Relaxed structures from a DFT study of these cases:
- an O vacancy with added Se near the interface of amorphous SiO2 on amorphous InGaZnO4
- an O vacancy near the interface of amorphous SiO2 on amorphous InGaZnO4

They can include metastable forms and reference structures, such as a clean host or a free molecule. Learned potentials proposed many of the starting structures, and made any amorphous part.

A periodic cell (Ga20In20O149SeSi35Zn20), relaxed in r2SCAN:
245
Lattice="11 0 0 0 11 0 0 0 26.3236" pbc="T T T"
Si 9.317 10.087 0.105
O 4.746 10.304 0.063
O 7.624 9.983 0.171
O 9.769 0.561 0.422
O 6.723 1.904 0.418
O 1.544 7.492 0.519
Zn 8.838 2.15 0.621
O 4.636 3.765 0.583
Zn 0.456 5.795 0.578
Ga 6.278 0.167 0.722
O 2.157 2.517 0.723
O 2.091 10.444 0.803
In 5.409 5.812 0.936
O 9.553 6.032 0.998
O 6.66 7.474 1.158
O 9.997 9.053 1.181
In 8.65 7.575 1.922
Ga 0.913 8.741 1.901
Zn 2.994 3.899 1.97
In 1.889 1.022 2.189
O 9.037 3.251 2.181
O 1.062 4.751 2.188
O 6.052 10.8 2.483
O 4.295 5.431 2.673
Zn 4.609 9.4 2.685
O 2.694 8.482 2.826
Ga 10.681 3.638 2.857
O 5.993 2.873 3.142
O 10.94 7.499 3.085
O 0.726 10.272 3.132
O 0.448 2.043 3.32
O 3.506 10.951 3.309
O 3.139 2.553 3.423
Zn 7.852 2.518 3.481
Zn 3.659 7.019 3.731
O 8.162 8.57 3.68
Ga 5.55 4.537 3.776
O 7.01 5.66 3.901
Zn 0.792 5.93 3.893
Zn 7.397 10.308 3.855
In 5.028 1.232 3.982
Ga 2.242 9.872 4.148
O 8.561 0.839 4.212
O 5.128 8.246 4.232
O 10.347 4.562 4.483
In 10.645 0.627 4.645
In 9.959 8.205 4.801
O 2.41 6.171 4.916
Zn 6.826 7.436 4.858
Ga 2.549 2.241 5.153
O 6.15 10.913 5.257
O 1.76 0.582 5.38
O 4.758 4.614 5.437
In 8.385 4.97 5.376
O 7.295 3.16 5.527
O 2.659 9.037 5.699
O 10.606 9.861 5.77
O 4.259 1.934 5.892
O 8.594 6.985 5.86
Zn 5.011 9.347 5.945
O 0.193 7.021 6.103
O 1.856 3.599 6.224
In 7.937 1.257 6.324
O 10.122 1.885 6.29
Zn 10.874 3.684 6.3
Ga 3.142 5.001 6.264
Ga 1.899 7.55 6.486
Ga 5.621 3.508 6.696
O 6.222 7.972 6.88
In 1.983 10.516 7.247
O 9.458 4.791 7.262
O 3.013 6.409 7.417
O 8.182 10.517 7.425
Ga 10.004 6.642 7.506
Ga 4.487 1 7.633
O 6.138 1.829 7.56
O 6.622 4.907 7.571
Zn 10.047 9.844 7.643
O 4.237 10.179 7.554
Ga 7.517 8.854 7.844
O 4.006 3.912 7.898
O 2.733 1.304 8.175
O 1.567 8.644 8.166
Zn 10.373 1.691 8.322
Zn 5.733 6.609 8.267
O 9.209 8.144 8.285
O 8.493 2.241 8.408
O 0.311 0.019 8.475
Ga 2.411 3.062 8.5
Ga 7.982 4.048 8.541
O 0.575 3.276 8.739
O 0.349 6.184 8.789
Ga 6.819 1.462 9.325
In 2.28 6.99 9.363
O 4.391 7.677 9.384
O 6.833 9.118 9.546
O 5.021 0.768 9.659
Ga 10.808 4.687 9.674
In 4.761 9.669 9.727
Zn 4.83 4.125 9.838
O 6.612 3.305 9.873
O 8.969 4.864 9.891
Zn 0.96 9.671 9.99
O 3.124 3.076 10.301
O 6.399 6.153 10.256
O 3.475 5.61 10.486
O 7.702 0.667 10.729
O 2.839 10.159 10.709
In 8.377 9.602 10.836
O 10.337 10.282 10.888
In 3.179 1.154 11.009
Ga 4.862 6.851 11.076
O 1.437 8.002 11.109
Ga 7.965 5.805 11.188
O 9.802 2.475 11.415
O 0.52 4.974 11.356
In 7.76 2.625 11.644
Zn 2.413 4.385 11.586
O 8.987 7.268 11.653
Ga 10.603 0.866 11.824
O 4.782 8.624 11.948
O 1.299 1.543 11.981
In 0.133 6.922 12.346
O 5.867 2.397 12.423
O 7.902 4.534 12.55
Zn 10.424 3.891 12.629
In 2.715 8.922 12.727
O 7.582 9.46 12.75
O 3.651 1.164 13.09
Se 4.968 5.696 13.165
O 9.907 0.084 13.433
O 2.287 4.183 13.531
O 2.082 6.885 13.502
Zn 8.525 7.912 13.525
Ga 5.791 9.146 13.507
Si 5.176 1.486 13.583
O 5.954 0.053 13.704
Zn 7.909 0.203 13.69
O 10.27 5.549 13.718
O 10.392 8.415 13.686
O 1.365 10.165 13.747
In 1.878 2.022 13.979
O 8.183 2.138 14.132
O 10.836 2.689 14.131
Si 2.902 5.605 14.085
Si 10.831 9.9 14.147
In 6.6 3.848 14.266
O 6.804 7.833 14.53
O 4.108 9.154 14.504
O 5.26 2.394 14.893
Si 9.507 2.543 15.03
Si 9.83 5.471 15.264
O 9.098 4.039 15.553
O 8.774 6.672 15.592
O 6.531 5.288 15.683
O 3.194 5.636 15.667
Si 7.12 6.754 15.738
O 10.378 10.035 15.714
O 2.122 1.996 15.956
Si 4.073 9.645 16.073
O 0.145 5.57 16.18
O 9.765 1.547 16.268
O 5.392 10.549 16.305
O 2.759 10.486 16.476
O 7.91 10.773 16.504
Si 9.515 10.997 16.681
Si 2.478 0.969 17.115
O 4.394 3.724 17.091
Si 3.544 5.077 17.148
O 6.665 7.415 17.138
O 4.212 8.409 17.095
Si 6.512 0.162 17.268
O 6.319 1.764 17.437
Si 0.587 5.46 17.718
O 2.087 4.864 17.85
Si 5.247 7.481 17.919
O 3.787 1.381 18
Si 4.956 2.496 17.959
O 4.449 6.086 18.039
O 1.27 0.903 18.19
O 9.938 10.731 18.208
O 0.558 6.974 18.305
O 10.531 4.541 18.535
O 6.454 10.512 18.753
Si 10.942 0.69 19.053
O 10.09 2.044 19.302
O 5.325 3.057 19.442
O 5.684 8.07 19.374
O 2.585 8.108 19.621
Si 1.139 7.383 19.743
Si 10.319 3.553 19.796
Si 5.843 9.599 19.93
O 4.32 9.969 20.37
O 0.325 0.035 20.469
O 3.111 4.012 20.47
O 0.146 8.405 20.506
O 1.323 6.038 20.61
O 0.64 3.52 20.713
Si 4.691 3.83 20.692
O 9.078 4.069 20.721
O 5.275 5.334 20.885
Si 3.321 8.813 20.891
Si 1.761 4.579 21.12
Si 0.605 9.722 21.348
O 6.712 9.763 21.275
O 4.041 7.637 21.759
O 2.167 9.547 21.754
O 4.939 2.988 22.048
Si 5.017 6.389 22.083
Si 8.8 3.942 22.308
O 6.479 6.953 22.432
O 7.516 3.014 22.575
O 1.909 4.715 22.717
O 10.802 9.835 22.721
Si 6.728 10.348 22.802
O 6.045 0.812 22.898
O 8.897 8.029 22.855
Si 6.081 2.41 23.024
O 10.143 3.402 23.022
O 8.53 5.395 23.041
O 8.306 10.592 23.131
Si 7.85 6.872 23.237
O 4.378 5.55 23.345
Si 9.42 9.468 23.424
Si 2.924 5.055 23.91
O 6.058 9.343 23.852
O 5.744 2.869 24.543
Si 10.566 3.429 24.591
O 2.37 6.342 24.741
O 0.739 2.344 24.821
O 2.974 3.692 24.797
O 7.577 6.92 24.845
O 9.699 9.409 25.005
O 2.993 0.923 25.122
O 2.833 9.085 25.077
O 10.905 4.924 25.175
O 9.135 3.165 25.348
Si 2.247 2.366 25.431
In 8.704 5.261 25.647
Si 2.753 7.578 25.718
In 6.188 8.452 25.657
Si 3.148 10.476 25.895
Si 5.937 3.216 26.108
O 4.306 7.291 26.207
O 6.87 4.554 26.315

A periodic cell (Ga20In20O149SeSi35Zn20, charge +1, net moment 1 μB), relaxed in r2SCAN:
245
Lattice="11 0 0 0 11 0 0 0 26.3236" pbc="T T T"
Si 9.324 10.09 0.114
O 4.728 10.284 0.112
O 7.63 9.982 0.176
O 6.725 1.904 0.428
O 9.776 0.555 0.473
O 1.551 7.479 0.521
Zn 8.838 2.146 0.63
O 4.639 3.765 0.596
Zn 0.465 5.787 0.574
Ga 6.279 0.166 0.714
O 2.148 2.51 0.727
O 2.062 10.419 0.805
In 5.417 5.812 0.933
O 9.563 6.014 1.014
O 6.67 7.471 1.168
O 10.007 9.04 1.177
In 8.662 7.568 1.923
Ga 0.912 8.748 1.881
Zn 3.006 3.895 1.953
In 1.869 1.016 2.178
O 9.063 3.24 2.197
O 1.08 4.755 2.201
O 6.05 10.823 2.48
Zn 4.591 9.419 2.623
O 4.299 5.445 2.677
O 2.681 8.484 2.821
Ga 10.7 3.645 2.869
O 10.949 7.505 3.095
O 0.713 10.278 3.141
O 6.013 2.894 3.154
O 3.492 10.958 3.294
O 0.493 2.071 3.377
O 3.164 2.562 3.413
Zn 7.863 2.523 3.486
Zn 3.662 7.033 3.718
O 8.18 8.581 3.683
Ga 5.557 4.557 3.771
Zn 7.397 10.317 3.828
O 7.018 5.681 3.904
Zn 0.814 5.942 3.882
In 5.014 1.253 3.954
Ga 2.242 9.868 4.136
O 8.567 0.84 4.214
O 5.123 8.28 4.187
O 10.356 4.58 4.495
In 10.645 0.622 4.643
Zn 6.829 7.467 4.814
In 9.982 8.211 4.809
O 2.419 6.19 4.944
Ga 2.518 2.244 5.117
O 6.155 10.952 5.238
O 1.759 0.579 5.385
O 4.766 4.632 5.436
In 8.397 4.996 5.365
O 7.31 3.182 5.55
O 2.656 9.045 5.696
O 10.593 9.871 5.801
O 4.233 1.952 5.881
O 8.612 7.007 5.881
Zn 5.015 9.396 5.883
O 0.227 7.04 6.14
O 1.839 3.599 6.214
Ga 3.135 4.973 6.248
In 7.925 1.237 6.309
O 10.119 1.872 6.296
Zn 10.851 3.675 6.293
Ga 1.95 7.543 6.499
Ga 5.63 3.502 6.672
O 6.183 7.98 6.808
In 1.951 10.508 7.236
O 9.443 4.806 7.278
O 3.178 6.427 7.41
O 6.118 1.823 7.53
Ga 10.018 6.65 7.512
O 4.237 10.183 7.524
O 8.107 10.488 7.455
Ga 4.461 1.008 7.591
O 6.542 4.927 7.6
Zn 9.981 9.863 7.651
Ga 7.485 8.774 7.843
O 3.979 3.922 7.902
Zn 5.342 6.579 7.928
O 2.721 1.285 8.204
O 1.636 8.617 8.189
Zn 10.362 1.683 8.318
O 9.202 8.132 8.317
O 8.479 2.251 8.383
Ga 2.407 3.051 8.504
Ga 7.952 4.071 8.528
O 0.292 10.992 8.482
O 0.572 3.252 8.749
O 0.405 6.147 8.779
Ga 6.819 1.436 9.265
In 2.302 6.97 9.406
O 4.404 7.651 9.375
O 5.02 0.76 9.643
O 6.805 9.04 9.551
Ga 10.802 4.667 9.669
In 4.752 9.67 9.65
Zn 4.873 4.172 9.838
O 6.612 3.269 9.855
O 8.967 4.831 9.9
Zn 0.97 9.646 9.982
O 3.143 3.096 10.301
O 6.388 5.998 10.426
O 3.534 5.638 10.649
O 7.695 0.631 10.667
O 2.862 10.133 10.708
In 8.376 9.587 10.78
O 10.345 10.232 10.896
In 3.194 1.145 10.967
Ga 4.946 6.911 11.059
O 1.446 7.982 11.128
Ga 8.002 5.745 11.246
O 9.814 2.417 11.411
O 0.492 4.947 11.367
In 7.773 2.578 11.566
Zn 2.353 4.334 11.581
O 9.015 7.217 11.68
Ga 10.625 0.82 11.819
O 1.319 1.507 11.965
O 4.794 8.585 11.962
In 0.143 6.897 12.365
O 5.937 2.421 12.475
Zn 10.327 3.878 12.633
O 8.021 4.434 12.589
In 2.724 8.913 12.724
O 7.599 9.457 12.71
O 3.68 1.186 13.052
Se 4.981 5.559 13.207
O 9.945 0.062 13.443
O 2.312 4.155 13.533
O 2.107 6.858 13.511
Zn 8.545 7.931 13.498
Ga 5.799 9.174 13.483
Si 5.192 1.481 13.584
O 5.975 0.05 13.675
Zn 7.944 0.161 13.684
O 10.296 5.532 13.748
O 10.413 8.393 13.713
O 1.39 10.151 13.764
In 1.881 1.97 13.966
O 10.856 2.697 14.141
Si 2.864 5.57 14.133
O 8.23 2.046 14.191
Si 10.856 9.88 14.169
In 6.757 3.688 14.315
O 6.792 7.847 14.478
O 4.123 9.154 14.491
O 5.285 2.355 14.916
Si 9.554 2.498 15.061
Si 9.81 5.438 15.273
O 6.364 5.353 15.428
O 9.045 4.001 15.531
O 8.714 6.607 15.58
O 3.181 5.631 15.699
Si 7.076 6.763 15.674
O 10.395 10.017 15.732
O 2.149 1.988 15.937
Si 4.091 9.641 16.066
O 0.102 5.527 16.213
O 9.831 1.53 16.309
O 5.424 10.526 16.298
O 2.78 10.484 16.464
O 7.937 10.776 16.523
Si 9.544 10.978 16.713
Si 2.49 0.964 17.108
O 4.414 3.724 17.103
O 6.627 7.326 17.104
O 4.215 8.392 17.073
Si 3.526 5.051 17.183
Si 6.529 0.156 17.276
O 6.33 1.759 17.437
Si 0.566 5.428 17.75
O 2.063 4.816 17.855
Si 5.227 7.461 17.92
O 3.796 1.372 17.996
Si 4.965 2.485 17.971
O 4.412 6.079 18.067
O 1.273 0.904 18.169
O 9.964 10.698 18.235
O 0.557 6.948 18.314
O 10.511 4.511 18.56
O 6.457 10.51 18.759
Si 10.969 0.673 19.067
O 10.099 2.013 19.326
O 5.707 8.063 19.349
O 5.332 3.039 19.454
O 2.587 8.08 19.627
Si 10.319 3.522 19.826
Si 1.136 7.365 19.754
Si 5.846 9.587 19.931
O 4.317 9.941 20.359
O 0.39 0.023 20.471
O 3.121 4.02 20.465
O 0.149 8.396 20.511
O 1.31 6.018 20.619
O 0.65 3.497 20.727
Si 4.697 3.817 20.704
O 9.075 4.04 20.74
O 5.304 5.311 20.899
Si 3.327 8.783 20.897
Si 1.767 4.564 21.128
O 6.704 9.745 21.281
Si 0.625 9.705 21.358
O 4.062 7.61 21.753
O 2.179 9.504 21.776
O 4.926 2.97 22.058
Si 5.037 6.368 22.095
Si 8.797 3.927 22.328
O 6.494 6.943 22.448
O 7.505 3.012 22.597
O 1.924 4.698 22.723
O 10.805 9.842 22.718
Si 6.726 10.337 22.807
O 6.041 0.8 22.902
O 8.913 8.023 22.871
Si 6.071 2.397 23.035
O 10.141 3.381 23.034
O 8.544 5.384 23.057
O 8.303 10.584 23.129
Si 7.868 6.864 23.25
O 4.393 5.532 23.356
Si 9.427 9.471 23.426
Si 2.937 5.037 23.917
O 6.053 9.341 23.866
O 5.729 2.852 24.555
Si 10.57 3.412 24.6
O 2.382 6.322 24.749
O 0.74 2.323 24.826
O 2.98 3.673 24.805
O 7.595 6.916 24.859
O 9.712 9.434 25.008
O 2.995 0.905 25.142
O 2.834 9.07 25.081
O 10.912 4.906 25.184
Si 2.247 2.351 25.433
O 9.138 3.154 25.36
In 8.714 5.251 25.656
Si 2.76 7.563 25.72
In 6.205 8.44 25.66
Si 3.137 10.457 25.907
Si 5.935 3.212 26.113
O 4.314 7.287 26.212
O 6.87 4.55 26.314

A periodic cell (Ga20In20O149SeSi35Zn20, charge +1, net moment 1 μB), relaxed in r2SCAN:
245
Lattice="11 0 0 0 11 0 0 0 26.3236" pbc="T T T"
Si 9.323 10.097 0.111
O 4.738 10.296 0.09
O 7.63 9.987 0.177
O 6.726 1.909 0.432
O 9.776 0.563 0.464
O 1.553 7.49 0.519
Zn 8.842 2.154 0.623
O 4.639 3.769 0.594
Zn 0.463 5.799 0.568
Ga 6.28 0.17 0.718
O 2.153 2.514 0.727
O 2.078 10.428 0.808
In 5.414 5.817 0.93
O 9.56 6.029 1.006
O 6.659 7.483 1.165
O 10.007 9.05 1.176
In 8.651 7.58 1.911
Ga 0.918 8.756 1.881
Zn 3.009 3.9 1.954
In 1.884 1.022 2.183
O 9.064 3.258 2.186
O 1.082 4.762 2.189
O 6.049 10.816 2.483
O 4.305 5.447 2.678
Zn 4.6 9.413 2.653
O 2.698 8.488 2.825
Ga 10.704 3.651 2.86
O 10.96 7.514 3.09
O 0.724 10.282 3.139
O 6.009 2.892 3.156
O 3.5 10.959 3.313
O 0.488 2.072 3.359
O 3.161 2.566 3.417
Zn 7.863 2.532 3.466
Zn 3.667 7.031 3.728
O 8.172 8.578 3.677
Ga 5.56 4.557 3.774
Zn 7.404 10.318 3.831
O 7.022 5.679 3.902
Zn 0.824 5.949 3.868
In 5.027 1.246 3.967
Ga 2.243 9.867 4.144
O 8.565 0.854 4.201
O 5.129 8.272 4.224
O 10.371 4.584 4.49
In 10.645 0.635 4.636
Zn 6.832 7.456 4.839
In 9.973 8.214 4.795
O 2.419 6.188 4.936
Ga 2.533 2.246 5.126
O 6.17 10.941 5.253
O 1.753 0.588 5.388
O 4.769 4.636 5.441
In 8.411 4.996 5.36
O 7.31 3.194 5.546
O 2.638 9.043 5.709
O 10.562 9.884 5.781
O 4.243 1.943 5.881
O 8.603 7.007 5.875
Zn 5.024 9.372 5.915
O 0.198 7.054 6.133
In 7.929 1.259 6.296
O 10.116 1.897 6.284
O 1.867 3.59 6.253
Zn 10.872 3.694 6.291
Ga 3.148 5.004 6.259
Ga 1.91 7.55 6.509
Ga 5.642 3.529 6.685
O 6.215 7.985 6.867
In 1.969 10.523 7.24
O 9.461 4.815 7.276
O 6.134 1.844 7.535
O 2.998 6.385 7.453
Ga 10.002 6.672 7.516
O 4.245 10.194 7.527
O 8.139 10.557 7.486
Ga 4.48 1.02 7.593
O 6.613 4.932 7.592
Zn 10.012 9.881 7.645
Ga 7.504 8.86 7.836
O 4.018 3.917 7.9
O 2.736 1.295 8.203
Zn 5.714 6.608 8.228
O 1.615 8.652 8.207
Zn 10.37 1.701 8.303
O 9.199 8.171 8.308
O 8.494 2.257 8.402
Ga 2.399 3.068 8.443
O 0.305 0.026 8.475
Ga 7.992 4.063 8.522
O 0.57 3.283 8.73
O 0.348 6.211 8.822
Ga 6.829 1.451 9.277
In 2.299 6.975 9.399
O 4.402 7.658 9.374
O 6.805 9.088 9.545
O 5.027 0.774 9.643
Ga 10.806 4.69 9.664
In 4.743 9.68 9.652
Zn 4.831 4.117 9.815
O 6.605 3.299 9.854
O 8.97 4.831 9.91
Zn 0.968 9.649 9.967
O 3.108 3.102 10.27
O 6.429 6.146 10.313
O 3.56 5.625 10.641
O 7.707 0.665 10.692
O 2.858 10.147 10.706
In 8.38 9.609 10.78
In 3.176 1.159 10.943
O 10.35 10.25 10.884
Ga 4.934 6.919 11.07
O 1.461 7.991 11.13
Ga 8.002 5.788 11.214
O 9.818 2.45 11.422
O 0.513 4.966 11.358
In 7.779 2.632 11.564
Zn 2.364 4.335 11.574
O 9.021 7.249 11.666
Ga 10.619 0.839 11.804
O 1.311 1.527 11.962
O 4.788 8.6 11.962
In 0.142 6.914 12.352
O 5.935 2.437 12.461
Zn 10.405 3.877 12.632
O 7.951 4.5 12.568
In 2.719 8.936 12.721
O 7.595 9.47 12.704
O 3.678 1.198 13.031
Se 4.971 5.558 13.172
O 9.939 0.079 13.428
O 2.311 4.164 13.527
O 2.099 6.873 13.512
Zn 8.543 7.947 13.494
Ga 5.793 9.194 13.478
Zn 7.938 0.189 13.646
Si 5.188 1.498 13.567
O 5.971 0.068 13.667
O 10.293 5.535 13.727
O 10.415 8.411 13.704
O 1.385 10.182 13.763
In 1.884 1.951 13.966
Si 2.855 5.582 14.124
O 8.231 2.073 14.162
O 10.867 2.704 14.155
Si 10.849 9.901 14.16
In 6.749 3.706 14.305
O 6.774 7.856 14.461
O 4.113 9.174 14.485
O 5.275 2.372 14.9
Si 9.548 2.513 15.051
Si 9.803 5.451 15.253
O 6.349 5.366 15.416
O 9.036 4.017 15.516
O 8.704 6.623 15.543
O 3.194 5.639 15.683
Si 7.064 6.775 15.656
O 10.386 10.038 15.721
O 2.153 1.993 15.935
Si 4.083 9.652 16.063
O 0.088 5.546 16.201
O 9.807 1.547 16.303
O 5.415 10.54 16.292
O 2.771 10.489 16.47
O 7.927 10.782 16.518
Si 9.532 10.992 16.705
Si 2.486 0.971 17.111
O 4.408 3.729 17.1
O 6.628 7.337 17.091
O 4.214 8.399 17.064
Si 3.526 5.06 17.171
Si 6.521 0.166 17.27
O 6.324 1.77 17.429
Si 0.559 5.44 17.736
O 2.059 4.831 17.835
Si 5.228 7.469 17.91
O 3.792 1.38 17.999
Si 4.96 2.493 17.971
O 4.414 6.087 18.056
O 1.267 0.918 18.169
O 9.958 10.711 18.226
O 0.552 6.957 18.307
O 10.51 4.519 18.549
O 6.451 10.521 18.753
Si 10.96 0.683 19.063
O 10.091 2.024 19.322
O 5.708 8.071 19.339
O 5.332 3.048 19.451
O 2.584 8.088 19.618
Si 1.134 7.373 19.747
Si 10.315 3.533 19.818
Si 5.844 9.595 19.924
O 4.316 9.947 20.352
O 0.377 0.029 20.466
O 3.118 4.023 20.459
O 0.146 8.402 20.505
O 1.311 6.025 20.61
O 0.647 3.506 20.718
Si 4.694 3.825 20.702
O 9.074 4.055 20.735
O 5.297 5.321 20.893
Si 3.324 8.791 20.889
Si 1.765 4.571 21.122
O 6.704 9.753 21.273
Si 0.62 9.712 21.352
O 4.059 7.619 21.746
O 2.176 9.515 21.765
O 4.926 2.98 22.058
Si 5.033 6.377 22.091
Si 8.796 3.937 22.324
O 6.49 6.949 22.443
O 7.505 3.02 22.59
O 1.921 4.705 22.716
O 10.805 9.843 22.716
Si 6.727 10.345 22.799
O 6.042 0.808 22.893
O 8.909 8.03 22.868
Si 6.072 2.404 23.032
O 10.141 3.391 23.028
O 8.54 5.392 23.056
O 8.305 10.592 23.12
Si 7.862 6.872 23.248
O 4.387 5.542 23.352
Si 9.425 9.477 23.423
Si 2.932 5.047 23.913
O 6.057 9.346 23.856
O 5.734 2.855 24.554
Si 10.568 3.421 24.595
O 2.375 6.334 24.742
O 0.738 2.334 24.826
O 2.976 3.685 24.803
O 7.588 6.924 24.857
O 9.708 9.439 25.005
O 2.993 0.915 25.136
O 2.835 9.081 25.077
O 10.909 4.916 25.179
Si 2.246 2.36 25.433
O 9.135 3.162 25.352
In 8.711 5.259 25.651
Si 2.758 7.573 25.715
In 6.196 8.452 25.655
Si 3.143 10.467 25.901
Si 5.937 3.216 26.113
O 4.312 7.291 26.203
O 6.871 4.555 26.315

A periodic cell (Ga20In20O149SeSi35Zn20, charge +2), relaxed in r2SCAN:
245
Lattice="11 0 0 0 11 0 0 0 26.3236" pbc="T T T"
Si 9.313 10.116 0.118
O 7.618 10.004 0.188
O 4.694 10.292 0.175
O 9.768 0.574 0.508
O 6.719 1.928 0.451
O 1.548 7.494 0.526
O 4.629 3.783 0.61
Zn 0.463 5.807 0.566
Ga 6.269 0.188 0.719
Zn 8.828 2.166 0.65
O 2.124 2.534 0.736
O 2.017 10.429 0.809
In 5.415 5.829 0.925
O 9.563 6.023 1.032
O 6.678 7.481 1.175
O 10.003 9.055 1.167
Zn 3.005 3.927 1.941
In 8.667 7.587 1.935
Ga 0.898 8.794 1.862
In 1.838 1.046 2.174
O 9.081 3.258 2.218
O 1.084 4.794 2.213
O 6.038 10.876 2.49
Zn 4.555 9.477 2.568
O 4.3 5.49 2.681
O 2.646 8.526 2.82
Ga 10.704 3.694 2.892
O 10.93 7.554 3.106
O 0.687 10.331 3.149
O 6.02 2.956 3.174
O 3.465 0.002 3.287
O 0.533 2.142 3.444
O 3.179 2.611 3.403
Zn 7.862 2.574 3.501
Zn 3.647 7.08 3.695
O 8.176 8.621 3.693
Ga 5.557 4.616 3.779
Zn 7.382 10.361 3.824
In 4.997 1.306 3.931
O 7.022 5.739 3.923
Zn 0.817 5.997 3.862
O 5.099 8.344 4.148
Ga 2.222 9.905 4.133
O 8.56 0.88 4.223
O 10.347 4.645 4.514
In 10.634 0.662 4.649
Zn 6.802 7.529 4.779
In 9.976 8.256 4.824
O 2.409 6.244 4.95
Ga 2.479 2.289 5.079
O 6.138 0.016 5.235
O 1.753 0.618 5.392
In 8.392 5.071 5.393
O 4.772 4.71 5.453
O 7.316 3.247 5.572
O 2.637 9.086 5.701
Zn 4.992 9.454 5.835
O 10.596 9.914 5.82
O 4.206 2.019 5.863
O 8.607 7.083 5.94
O 1.834 3.632 6.225
Ga 3.118 5.01 6.228
O 0.22 7.098 6.181
In 7.909 1.281 6.302
O 10.109 1.921 6.299
Zn 10.839 3.725 6.289
Ga 1.947 7.584 6.51
Ga 5.634 3.561 6.673
O 6.146 8.021 6.761
In 1.922 10.553 7.229
O 9.442 4.87 7.316
O 3.15 6.441 7.428
O 8.079 10.519 7.443
Ga 4.439 1.064 7.527
O 6.099 1.87 7.519
Ga 10.013 6.718 7.546
O 4.226 10.238 7.489
O 6.545 4.985 7.608
Zn 9.953 9.925 7.652
Zn 5.301 6.598 7.834
Ga 7.464 8.791 7.794
O 3.989 3.971 7.916
O 2.723 1.318 8.225
O 1.67 8.661 8.225
Zn 10.354 1.731 8.308
O 8.467 2.297 8.38
O 9.18 8.196 8.372
O 0.277 0.035 8.49
Ga 2.408 3.094 8.477
Ga 7.961 4.123 8.523
O 0.577 3.291 8.74
O 0.405 6.207 8.83
Ga 6.79 1.478 9.245
O 4.404 7.662 9.337
In 2.324 6.993 9.438
O 6.758 9.059 9.504
O 5.016 0.796 9.648
In 4.715 9.715 9.567
Ga 10.825 4.695 9.676
O 6.609 3.316 9.844
Zn 4.876 4.202 9.864
O 8.99 4.78 9.956
Zn 0.983 9.651 9.961
O 3.136 3.154 10.293
O 6.486 6.064 10.469
O 7.728 0.671 10.611
In 8.38 9.631 10.653
O 2.868 10.153 10.696
In 3.204 1.178 10.923
O 3.699 5.685 10.858
O 10.36 10.208 10.893
Ga 5.068 7.027 10.984
O 1.478 7.981 11.156
Ga 8.071 5.755 11.288
O 9.88 2.4 11.441
O 0.552 4.956 11.37
In 7.851 2.631 11.475
Zn 2.405 4.353 11.614
O 9.094 7.203 11.712
Ga 10.669 0.783 11.819
O 1.353 1.488 11.984
O 4.8 8.607 11.952
In 0.177 6.888 12.398
O 6.048 2.429 12.463
Zn 10.477 3.825 12.643
O 8.037 4.434 12.615
O 7.582 9.474 12.584
In 2.736 8.925 12.715
O 3.741 1.243 13.011
Se 5.049 5.616 13.311
O 9.989 0.029 13.441
Zn 8.572 8.036 13.436
Ga 5.787 9.256 13.438
O 2.136 6.847 13.534
Zn 7.988 0.143 13.566
Si 5.246 1.524 13.554
O 2.352 4.151 13.559
O 6.017 0.091 13.686
O 10.338 5.476 13.75
O 10.441 8.371 13.769
O 1.421 10.148 13.799
In 1.935 1.923 13.978
O 8.309 1.962 14.167
O 10.918 2.686 14.2
Si 2.863 5.563 14.185
Si 10.888 9.867 14.207
In 6.907 3.602 14.271
O 6.819 8.059 14.521
O 4.126 9.214 14.46
O 5.337 2.426 14.882
O 6.13 5.532 14.893
Si 9.594 2.437 15.066
Si 9.756 5.387 15.236
O 8.971 3.944 15.475
O 8.565 6.482 15.454
Si 6.979 6.826 15.539
O 3.176 5.621 15.745
O 10.406 10.018 15.757
O 2.222 1.969 15.938
Si 4.104 9.649 16.054
O 9.848 1.522 16.349
O 10.974 5.519 16.251
O 5.431 10.536 16.308
O 2.793 10.462 16.507
O 7.948 10.773 16.565
Si 9.553 10.966 16.751
O 6.506 7.006 17.04
O 4.253 8.344 16.985
Si 2.507 0.952 17.133
O 4.419 3.744 17.141
Si 3.451 5.019 17.239
Si 6.533 0.17 17.291
O 6.327 1.777 17.43
O 1.97 4.741 17.834
Si 0.487 5.404 17.774
Si 5.167 7.394 17.908
O 3.805 1.373 18.025
Si 4.969 2.488 18.003
O 1.269 0.923 18.164
O 4.263 6.084 18.151
O 0.533 6.927 18.317
O 9.986 10.678 18.265
O 10.438 4.499 18.593
O 6.452 10.537 18.776
Si 10.985 0.668 19.089
O 5.748 8.061 19.262
O 10.095 1.993 19.353
O 5.34 3.033 19.481
O 2.566 8.071 19.612
Si 1.115 7.359 19.755
Si 10.291 3.502 19.861
Si 5.841 9.57 19.911
O 4.305 9.903 20.314
O 0.437 0.021 20.481
O 3.118 4.035 20.454
O 0.137 8.399 20.511
O 1.291 6.013 20.619
O 0.641 3.497 20.736
Si 4.689 3.814 20.725
O 9.044 4.01 20.77
O 5.322 5.297 20.918
Si 3.318 8.759 20.884
Si 1.76 4.565 21.132
O 6.673 9.704 21.278
Si 0.632 9.696 21.368
O 4.074 7.59 21.721
O 2.184 9.471 21.785
O 4.891 2.966 22.081
Si 5.046 6.36 22.107
Si 8.772 3.917 22.359
O 6.495 6.948 22.466
O 7.472 3.018 22.637
O 1.927 4.702 22.723
O 10.805 9.847 22.721
Si 6.709 10.328 22.795
O 6.022 0.79 22.874
O 8.918 8.025 22.879
Si 6.04 2.384 23.05
O 10.122 3.371 23.052
O 8.539 5.383 23.077
O 8.29 10.582 23.093
Si 7.873 6.868 23.262
O 4.392 5.537 23.369
Si 9.42 9.483 23.42
Si 2.932 5.046 23.923
O 6.043 9.356 23.881
O 5.688 2.811 24.576
Si 10.56 3.415 24.614
O 0.73 2.325 24.834
O 2.968 3.686 24.818
O 2.378 6.335 24.751
O 7.605 6.931 24.872
O 9.692 9.478 25.004
O 2.827 9.086 25.09
O 2.988 0.918 25.168
O 10.909 4.912 25.19
Si 2.234 2.364 25.442
O 9.131 3.166 25.382
In 8.711 5.262 25.671
Si 2.756 7.575 25.722
In 6.216 8.446 25.666
Si 3.114 10.466 25.926
Si 5.918 3.22 26.118
O 4.312 7.305 26.215
O 6.851 4.563 26.288
